crystal & system & functional & remark & result \\
\hline
amorphous Ga-Zn oxide (Ga:Zn = 1:1) & O atom (neighbours Ga at 1.81 Å (which has 4 O), Ga at 1.82 Å (4 O), Zn at 2.10 Å (4 O); 2.58 Å from the defect) at interstitial H (charge -1; as H on metal; nearest metals Zn at 1.7 Å, Zn at 1.7 Å, Ga at 3.1 Å, Ga at 3.2 Å and Ga at 3.4 Å) & LAK ΔSCF on r²SCAN geometries & not checked against measurements; a learned potential made the glass; usually not the lowest form at this charge; without the cell's charged background, about 0.2 eV higher per unit of positive charge & core-level O 1s binding-energy shift (relative to its element's mean in the defect-free film) -0.27 eV \\
monoclinic HfO2(001) on amorphous SiO2 & O atom (bonded to 3 Hf at 2.02 to 2.22 Å; 2.2 Å from the defect's centre; 3.1 Å into the monoclinic HfO2 from the interface) at an O vacancy (charge +2; 2.5 Å into the monoclinic HfO2 from the interface) in a stack & HSE06 ΔSCF & atoms' shifts narrowly missed their lab check; one small model of the interface & core-level O 1s binding-energy shift (relative to the mean line inside the monoclinic HfO2 without the defect) 0.68 eV \\
amorphous HfO$_2$/amorphous InGa$_3$Zn$_2$O$_8$ heterostructure & O atom (bonded to 1 H at 0.97 Å and 2 Ga at 1.83 to 1.99 Å; bonded to the added H; 3.1 Å into the amorphous InGa3Zn2O8 from the interface) at Sn on Ga's site with added H (charge +2; 2.3 Å into the amorphous InGa3Zn2O8 from the interface) in a stack & r²SCAN ΔSCF on HSE06 geometries & atoms' shifts narrowly missed their lab check; one small model of the interface; includes a wider rearrangement of the stack; atoms move off their sites & core-level O 1s binding-energy shift (relative to the mean line inside the amorphous InGa3Zn2O8 without the defect) 1.39 eV \\
a-Ga-Zn-O (cation ratio Ga:Zn = 5:1) & O atom (of a hydroxyl; neighbours Ga at 1.91 Å (which has 4 O), Ga at 1.94 Å (5 O); H at 0.970 Å; 0.97 Å from the defect) at interstitial H (charge +1; as a hydroxyl; nearest metals Ga at 2.4 Å, Ga at 2.5 Å, Ga at 2.9 Å, Ga at 3.0 Å and Ga at 3.0 Å) & LAK ΔSCF on r²SCAN geometries & a learned potential made the glass; without the cell's charged background, about 0.2 eV higher per unit of positive charge & core-level O 1s binding-energy shift (relative to its element's mean in the defect-free film) 1.83 eV \\